Calculated properties

When oxygen vacancy in amorphous indium–zinc oxide (In:Zn atomic ratio 2:1) (N = 168 atoms, sample 4) is calculated with DFT-HSE06 (remark: a learned potential made the glass; not checked against measurements; the RPA puts such levels lower in energy), the transition level below conduction band (+2/0, between each charge's most stable site) is -0.67 eV. We ran DD-PBE0 on N_O in amorphous In-Ga-Zn-O (In:Ga:Zn = 2:2:1) (O site originally coordinated by Zn (1.91 Å) and three In (2.14, 2.18 and 2.25 Å)) (remark: a learned potential made the glass; not checked against measurements, and a related check on crystals missed; one site in one model) and found that its transition level below conduction band (+1/-1) is 1.13 eV and its transition level above valence band (+1/-1) is 2.43 eV. We ran HSE06 (relaxed in HSE06) on H_i in a-In-Ga-Zn-O (In:Ga:Zn = 1:3:6) (N = 154 atoms, sample 8) (remark: a learned potential made the glass; not checked against measurements; the RPA puts such levels lower in energy) and found that its transition level below conduction band (+1/-1, between each charge's most stable site, counting only the hydride at -1) is -0.63 eV and its transition level below conduction band (+1/-1, between each charge's most stable site) is -0.52 eV. We ran DD-PBE0 on a-InGaZnO<sub>4</sub>:O_i (at a site where it rests at charge 0 as a peroxide ion, with O bonded to In at 2.12 Å, In at 2.16 Å, and O bonded to In at 2.11 Å) (remark: a learned potential made the glass; not checked against measurements, and a related check on crystals missed; one site in one model) and found that its transition level below conduction band (0/-2) is 1.49 eV and its transition level above valence band (0/-2) is 2.02 eV. We ran DFT-HSE06 on H_i in a-In-Ga-Zn-O (In:Ga:Zn = 2:1:3) (N = 162 atoms, sample 4) (remark: a learned potential made the glass; not checked against measurements; the RPA puts such levels lower in energy; the trap may ionise in a larger cell) and found that its transition level below conduction band (+1/-1, between each charge's most stable site) is -0.73 eV. When O interstitial in amorphous In-Zn-O (In:Zn = 5:1) (at a site where it rests at charge 0 as a peroxide ion, with O bonded to Zn at 2.05 Å, In at 2.30 Å, In at 2.37 Å, and O bonded to In at 2.12 Å, In at 2.23 Å, In at 2.39 Å) is calculated with DFT-r2SCAN (remark: a learned potential made the glass; not checked against measurements, and a related check on crystals missed; the RPA puts such levels lower in energy; one site in one model; in a larger cell the conduction band may take its electrons), the transition level below conduction band (0/-2) is 0.37 eV. When interstitial O in amorphous Ga-Zn oxide (Ga:Zn = 1:2) (at a site where it rests at charge 0 as a peroxide ion, with O bonded to Zn at 1.92 Å, Zn at 2.08 Å, and O bonded to Ga at 1.88 Å, Zn at 2.03 Å) is calculated with HISS (remark: a learned potential made the glass; not checked against measurements, and a related check on crystals missed; a single hole may be bound too weakly; one site in one model), the transition level below conduction band (0/-1) is 1.34 eV and the transition level above valence band (0/-1) is 2.11 eV. When interstitial O in amorphous In-Ga-Zn oxide (In:Ga:Zn = 1:4:1) (at a site where it rests at charge 0 as a peroxide ion, with O bonded to Ga at 2.06 Å, In at 2.26 Å, Zn at 2.29 Å, and O bonded to Ga at 1.97 Å, In at 2.17 Å) is calculated with DFT-r2SCAN (remark: a learned potential made the glass; not checked against measurements, and a related check on crystals missed; a single hole may be bound too weakly; one site in one model), the transition level below conduction band (0/-1) is 0.48 eV, the transition level below conduction band (-1/-2) is 1.31 eV, the transition level above valence band (0/-1) is 1.60 eV and the transition level above valence band (-1/-2) is 0.77 eV. We ran DD-PBE0 on the O<sub>2</sub> interstitial in amorphous In-Zn oxide with a cation ratio of In:Zn = 1:1 (at a site beside a void where it rests at charge -1 as a superoxide ion, with O bonded to Zn at 1.99 Å, Zn at 2.09 Å, and O bonded to Zn at 2.32 Å, In at 2.41 Å) (remark: a learned potential made the glass; not checked against measurements, and a related check on crystals missed; one site in one model; includes a lasting rearrangement of the glass) and found that its transition level below conduction band (-1/-2) is 1.13 eV. When a V_O filled by two H in amorphous In-Ga-Zn-O, In:Ga:Zn = 5:1:6 (avg. over sites) is calculated with DFT-HSE06 (remark: a learned potential made the glass; not checked against measurements; the RPA puts such levels lower in energy; some of its traps are shallow in r2SCAN, and may ionise in a larger cell), the transition level below conduction band (+2/0) is -0.81 eV and the transition level below conduction band (+2/0, after any downhill hop at each charge) is -0.75 eV. We ran DFT-HSE06 on the O<sub>2</sub> interstitial in amorphous In-Ga oxide with a cation ratio of In:Ga = 1:2 (site bordering a void, molecular O<sub>2</sub> with S = 1 for q = 0, O–In bond length 2.61 Å, other O without metal bonds) (remark: a learned potential made the glass; not checked against measurements, and a related check on crystals missed; one site in one model) and found that its transition level below conduction band (0/-2) is 0.68 eV, its transition level below conduction band (0/-1) is 0.78 eV and its transition level below conduction band (-1/-2) is 0.59 eV. When O_i in a-In-Ga-Zn-O (In:Ga:Zn = 2:1:2) (at a site where it rests at charge 0 as a peroxide ion, with O bonded to Ga at 1.88 Å, Zn at 2.01 Å, and O bonded to In at 2.12 Å, Zn at 2.16 Å, In at 2.50 Å) is calculated with DFT-HSE06 (remark: a learned potential made the glass; not checked against measurements, and a related check on crystals missed; the RPA puts such levels lower in energy; one site in one model), the transition level below conduction band (0/-2) is 0.82 eV.